DFT results

- Br3La4S2 [P-3m1, No. 164]: r2SCAN+rVV10 permittivity at 633 nm (ε1) -4.3, permittivity at 633 nm (ε2) 3.0
- Cu2FeGa [P4/mmm, No. 123]: r2SCAN permittivity at 633 nm (ε1) -14, permittivity at 633 nm (ε2) 37
- Be3Ga2Nb3 [Cmcm, No. 63]: r2SCAN permittivity at 633 nm (ε1) 4.0, permittivity at 633 nm (ε2) 20
- Al7AuBa2 [P4mm, No. 99]: r2SCAN permittivity at 633 nm (ε1) -0.45, permittivity at 633 nm (ε2) 26
- InNScZr2 [P4/mmm, No. 123]: r2SCAN permittivity at 633 nm (ε1) 16, permittivity at 633 nm (ε2) 18
- Cu2Au2Sb [P4/mbm]: r2SCAN permittivity at 633 nm (ε1) -15, permittivity at 633 nm (ε2) 21
- Au10BiCa [Pmmm, No. 47]: r2SCAN permittivity at 633 nm (ε1) -11, permittivity at 633 nm (ε2) 14
- Sc6MgNi5 [Cmmm]: r2SCAN permittivity at 633 nm (ε1) 0.86, permittivity at 633 nm (ε2) 8.0
- HfNbGe [Pnma]: r2SCAN permittivity at 633 nm (ε1) 3.3, permittivity at 633 nm (ε2) 21
- Sc3Co2Ru [P4/mmm]: r2SCAN permittivity at 633 nm (ε1) 5.4, permittivity at 633 nm (ε2) 15
- Ca2Ga4Ir3Ni [P-4m2, No. 115]: r2SCAN permittivity at 633 nm (ε1) -8.6, permittivity at 633 nm (ε2) 23
- In2Ir3La5 [I213, No. 199]: r2SCAN permittivity at 633 nm (ε1) 6.2, permittivity at 633 nm (ε2) 14
- Au5Bi [Cmmm, No. 65]: r2SCAN permittivity at 633 nm (ε1) -19, permittivity at 633 nm (ε2) 25
- CoTi2Zr [P4/mmm, No. 123]: r2SCAN permittivity at 633 nm (ε1) -0.59, permittivity at 633 nm (ε2) 24
- CoCuNi3 [R3m, No. 160]: r2SCAN permittivity at 633 nm (ε1) -12, permittivity at 633 nm (ε2) 20
- CaNiGaSi [R3m]: r2SCAN permittivity at 633 nm (ε1) -2.4, permittivity at 633 nm (ε2) 11
- Mo6NdS8 [R-3, No. 148]: r2SCAN permittivity at 633 nm (ε1) 19, permittivity at 633 nm (ε2) 12
- GeRh2Sb [Pmn21, No. 31]: r2SCAN permittivity at 633 nm (ε1) 11, permittivity at 633 nm (ε2) 23
- LaAgSn [P63mc]: r2SCAN permittivity at 633 nm (ε1) 0.15, permittivity at 633 nm (ε2) 22
- AuCuLa2Mg4 [Amm2, No. 38]: r2SCAN permittivity at 633 nm (ε1) -12, permittivity at 633 nm (ε2) 23
- Au [R-3m]: r2SCAN permittivity at 633 nm (ε1) -9.7, permittivity at 633 nm (ε2) 1.4
- La5Mg2Ru3 [I213, No. 199]: r2SCAN permittivity at 633 nm (ε1) 3.5, permittivity at 633 nm (ε2) 25
- Al3Ir2La2 [C2/m, No. 12]: r2SCAN permittivity at 633 nm (ε1) -1.4, permittivity at 633 nm (ε2) 15
- ScPdSn2 [P4/mmm]: r2SCAN permittivity at 633 nm (ε1) -3.9, permittivity at 633 nm (ε2) 23
- GaNi2Zn [P4/mmm, No. 123]: r2SCAN permittivity at 633 nm (ε1) -4.4, permittivity at 633 nm (ε2) 10
- La5Ni2Ge [I4/mcm]: r2SCAN permittivity at 633 nm (ε1) -3.1, permittivity at 633 nm (ε2) 22
- Au5SnSi [P4/mmm]: r2SCAN permittivity at 633 nm (ε1) -16, permittivity at 633 nm (ε2) 23
- Ge3RhV12 [Pmmm, No. 47]: r2SCAN permittivity at 633 nm (ε1) -5.9, permittivity at 633 nm (ε2) 32
- Co2CuPt3 [P4/mmm, No. 123]: r2SCAN permittivity at 633 nm (ε1) -11, permittivity at 633 nm (ε2) 26
- ZrCo2Zn [Fm-3m]: r2SCAN permittivity at 633 nm (ε1) 2.3, permittivity at 633 nm (ε2) 22
- TaZn3 [Pm-3m, No. 221]: r2SCAN permittivity at 633 nm (ε1) 3.7, permittivity at 633 nm (ε2) 11
- Ir4NaP12 [Im-3, No. 204]: r2SCAN permittivity at 633 nm (ε1) 14, permittivity at 633 nm (ε2) 1.8